At the B3LYP-D4/C-PCM with 12 explicit outer waters level, aqueous [In(C4H4O6)(H2O)4]⁺ (octahedral, singlet, ligand bound by 1 alcohol O and 1 carboxyl O, protonated at alcohol O and carboxyl O; ligand, in any protonation state: L-tartrate) shows a mean bond length from In to the ligand's alcohol O of 2.099 Å, an average distance from indium to the coordinated carboxyl oxygen of 2.206 Å, a mean bond length ⟨In–Ow⟩ of 2.219 Å, a number of solute–H···OH₂ hydrogen bonds to the outer waters of 8 and a number of hydrogen bonds donated to the solute by outer-shell water molecules of 6.